BeCd3S4 (I-42m), (100) surface, 14.0 Å film
functional: PET-OMAD-S (machine-learned potential)
surface energy σ: 1.08 J m-2